## Y$_3$Pd$_3$Ag$_2$ in P6$_3$/mcm, (10$\bar{1}$1) face, film thickness 4.4 Å
PET-OMAD-S (machine-learned potential) results
surface energy: 1.1 J/m²

## Mg$_2$Si in Fm$\bar{3}$m, (311) face, film thickness 5.7 Å
r²SCAN results
surface energy: 1.3 J/m²

## AgCoF$_4$ in Cmmm, (010) face, film thickness 14.5 Å
PBEsol+U results
remark: not the ground state
surface energy: 0.2 J/m²

## CdHgZn3Te5 in Cm, (010) surface, 4.4 Å film
PET-OMAD-S (machine-learned potential) results
surface energy: 0.2 J/m²

## BaScAu in P4/nmm, (100) face, film thickness 14.5 Å
rev-vdW-DF2 results
remark: doubtful: it includes the strain energy of another functional's geometry
surface energy: 0.8 J/m²

## C54 TiGe$_2$, (010) face, film thickness 10.7 Å
MACE-MPA-0 (machine-learned potential) results
surface energy: 1.4 J/m²

## CoPt$_2$ in Cmcm, (001) face, film thickness 7.6 Å
r²SCAN results
remark: doubtful: it includes the strain energy of another functional's geometry
surface energy: 2.1 J/m²

## YGe$_3$ in Cmcm, (100) face, film thickness 10.0 Å
PET-OMat-S (machine-learned potential) results
surface energy: 1.0 J/m²

## Mo$_4$BSi in P4/mcc, (101) face, film thickness 7.4 Å
PET-OMAD-S (machine-learned potential) results
surface energy: 2.9 J/m²

## LaCoSi3 in I4mm, (100) surface, 8.3 Å film
LDA results
remark: doubtful: it includes the strain energy of another functional's geometry
surface energy: 1.5 J/m²

## Ir$_4$Pt$_5$ in I4/mmm, (100) face, film thickness 12.4 Å
GGA-PBEsol results
surface energy: 2.5 J/m²

## D019 Ni$_3$In, (0001) face, film thickness 10.4 Å
r²SCAN results
surface energy: 1.6 J/m²